Simulation summary

Formula; Space group; System; measured; Functional; Remark; Result
Ag2NiPd; Pmmm; +0.8% (010) biaxial strain; -; DFT-PBEsol; -; "maximum site-projected spin moment 0.427 μB; strain-induced change in total energy 0.456 meV per atom; average of the two in-plane principal stresses (tension taken as positive) 0.707 GPa"
PbZrTe3; P4mm; -; -; MACE-MPA-0 (machine-learned potential); doubtful: it relaxed to a cell whose proportions differ from the given one's by over 8%; E_f -0.46 eV/atom
NbWS4; Cm; -1.5% uniaxial strain along [010]; -; r2SCAN+D3(BJ); -; volume 18.3 A^3/atom
FeMn2Pd; P4/mmm; -; -; TPSS; -; "DOS at EF 0.638 states/eV per atom; avg. Fermi velocity vF 2.873 10⁵ m/s; spin polarisation of the electronic states near the Fermi level 53.06 %; maximum site-projected spin moment 3.199 μB"
BCT-OZn; -; -; OZn (wurtzite, P63mc): hole mass 0.59 m_e; DFT-PBEsol; -; hole eff. mass (directional harmonic avg.) 0.385 mₑ
CoCuNi; Cm; uniaxial strain ∥ [010]: -1%; -; DFT-PBEsol; -; volume 10.7 A^3/atom
HfWC2; R-3m; -; -; DFT-PBE; -; "density of electronic states g(E) within roughly 0.2 eV on either side of the Fermi level 0.282 states/eV per atom; avg. Fermi velocity vF 6.052 10⁵ m/s"
TiMo2NbS8; P3m1; +2% biaxial strain in the (0001) plane, other dimensions held; -; DFT (LDA); -; density of electronic states g(E) within roughly 0.4 eV on either side of the Fermi level 0.340 states/eV per atom
CuGdLaO4; I4mm; -0.75% (001) biaxial strain; -; DFT-PBE; -; strain perpendicular to the (001) plane 0.429 %
AgCuNi4Sn2; R-3m; -; -; DFT-PBE; -; E_f -0.09 eV/atom
SSeSn; -; 2D form, in-plane strain: -1%, biaxial; -; DFT-PBEsol; doubtful; ionization potential (IP) 6.16 eV
CoMn2O4Rb2; C2/c; -; -; DFT (r2SCAN); -; net spin moment 0.00 μB/atom
CuInC2O6; R-3; +2.25% biaxial strain in the (0001) plane, other dimensions held; -; SevenNet-l3i5 (machine-learned potential); -; "strain-induced change in total energy 8.218 meV per atom; average of the two in-plane principal stresses (tension taken as positive) 5.056 GPa"
Br3Hf2I3; Pm; -; -; PBE+D3(BJ); -; E_f -1.37 eV/atom
ClITl2; Amm2; -0.8% (001) biaxial strain; -; rev-vdW-DF2; -; volume 35.1 A^3/atom
PbSc2Zn; P4/mmm; uniaxially strained by +4.5% along [100], zero transverse strain; -; DFT-PBE; -; "density of electronic states g(E) within roughly 0.2 eV on either side of the Fermi level 0.725 states/eV per atom; avg. Fermi velocity vF 3.060 10⁵ m/s"